Computed values

B3LYP-D4/C-PCM predicts that the second intermediate in the aqueous cleavage of the Hf-O bond of Hf(OSiH3)2(OH)-OSiH3 (a cluster model of a silicate of Hf) by HF with H3O⁺ (3 further explicit waters, etchant at 1 mol/L, its parts already together, a path on which the metal first binds the new group; at this point: with the bond whole and a new group other than water on the metal) has a r(Hf–O_leaving) of 2.247 Å, a Hf–F distance to the incoming group of 1.978 Å and an angle θ between the newly formed bond and the bond to the leaving group (LG) of 168 degrees.